DFT results

| formula | symmetry | system | method | remark | result | experiment |
|---|---|---|---|---|---|---|
| CsTlIn2Cl4 | P2/m | - | DFT-r2SCAN | doubtful | hole mass (harmonic mean over directions) 1.480 m_e | - |
| HfNbZn6 | P4/mmm | - | DFT-HSE06 | - | theoretical band gap 0.00 eV | - |
| TiOsFeAl | F-43m | +3.6% biaxial strain in the (001) plane | DFT-HSE06 | - | theoretical band gap 0.00 eV | - |
| H2MnO2 | C2/m | -3% isotropic strain within the (001) plane | rev-vdW-DF2 | - | lattice constant a 5.550 Å; lattice constant b 3.218 Å; lattice constant c 4.734 Å; density 3.494 g/cm³; mean distance to the nearest neighbour 1.217 Å; shortest distance from H to its first shell of neighbours 0.980 Å | unstrained H2MnO2 (trigonal, P-3m1): density 3258 kg/m³ (286 K) |
| Ti3Se4Te2 | P-6m2 | keeping the Mo3Se4Te2 lattice | rev-vdW-DF2 | - | density of states within about 0.2 eV of the Fermi level 0.707 states/eV per atom | - |
| Hf2TaWC4 | C2/m | - | DFT-PBEsol | - | density of states within about 0.2 eV of the Fermi level 0.308 states/eV per atom | - |
| Lu3Pb7 | Cmmm | - | MACE-MPA-0 (machine-learned potential) | - | volume 28.1 Å³/atom | - |
| P8TeSe11 | P1 | - | rev-vdW-DF2 | - | volume 24.9 Å³/atom | - |
| C4H5NO4Se | P-1 | - | HSE06+D3(BJ) | - | theoretical band gap 4.74 eV | - |
| BePb3S4 | R-3m | - | PET-OMAD-S (machine-learned potential) | without LO-TO splitting | highest zone-center phonon frequency 359 cm-1 | - |
| LaScO2Se | Cmcm | [100] axis strained uniaxially by +1.2% | DFT-HSE06 | - | theoretical band gap 3.08 eV | - |
| C11H8BrN3O | P-1 | external pressure of 3 GPa | RS-DDH | - | theoretical band gap 3.93 eV | - |